First-principles data

self-trapped hole center in the peroxide configuration (q = +2) in a low-density (4.75 g/cm³) a-InGaZnO₄ model, on atoms within a few Å of an O site at the top of the valence band, originally bonded to Zn at 1.92 Å, Zn at 1.94 Å, In at 2.12 Å / HSE06 (relaxed in HSE06) (remark: a learned potential made the glass; not checked against measurements, and a related check on crystals missed; one site in one model; includes a lasting rearrangement of the glass) / E_CBM - E(+2/0) 1.82 eV / E_CBM - E(+2/+1) 1.60 eV / E(+2/0) - E_VBM 0.81 eV / E(+2/+1) - E_VBM 1.03 eV
amorphous SiO2 with 4.1 OH per nm², reaction O-H* + MoOCl4 → O-MoCl4(OH)*, 1.45 nm² cell / optB88-vdW//r2SCAN+rVV10 (remark: r2SCAN+rVV10 missed its lab check on barriers; one patch of a glass that a learned potential made; the slab has a lower form) / activation barrier from the adsorbed state 0.79 eV / ΔETS (vs. separated reactants) -0.16 eV
dissociation step *CHCCH → *CHC + *CH on the (101̄1) facet of Ru / RPBE//rev-vdW-DF2 (remark: no saddle, as the path falls straight to the products) / proposed-path barrier height above the adsorbed initial state 0.77 eV
HCl adsorbed on Si(111), with one OH on each top Si atom, coverage 0.87 per nm², intact / r2SCAN+rVV10 (remark: partly dissociated, with a bond stretched by over 18%; an idealized termination) / vacuum level shift upon adsorption 0.64 eV
GaMe3 adsorbed on fluorinated monoclinic HfO2(001), with 7.6 bridging F per nm², coverage 0.95 per nm², intact / r2SCAN+rVV10 (remark: not checked against measurements; one of several forms of this termination; the surface is metastable, as it has a lower form) / adsorption energy (negative if bound) -1.14 eV
1,3-CHD/Ir(111), chd: 1,3-cyclohexadiene / r2SCAN+rVV10//rev-vdW-DF2 (remark: the same calculation in rev-vdW-DF2 missed its lab check) / adsorption energy E_ads (negative = bound) -2.96 eV / formation energy referenced to gas-phase CH₄ and H₂ 4.43 eV
indium gallium oxide (amorphous, 3 In per 1 Ga), O atom (bonded to 4 In; 2.81 Å from the defect) at interstitial H (charge +1; as a hydroxyl; nearest metals In at 2.5 Å, In at 2.7 Å, In at 2.7 Å, In at 2.9 Å and In at 3.2 Å) / r²SCAN (remark: such values missed their lab check; a learned potential made the glass) / ¹⁷O C_Q 3.93 MHz / asymmetry parameter of the nuclear quadrupole interaction 0.80
the gas-phase reaction VO(NH2)3 → VO(NH2)2 + NH2 / a collision-limit estimate on PBE0-D3(BJ) (remark: not checked against measurements) / log₁₀ of the upper-bound high-pressure-limit rate coefficient in s⁻¹ at 200 °C -13.7 / log₁₀ of the upper-bound high-pressure-limit rate coefficient in s⁻¹ at 300 °C -8.1 / log₁₀ of the upper-bound high-pressure-limit rate coefficient in s⁻¹ at 400 °C -4.2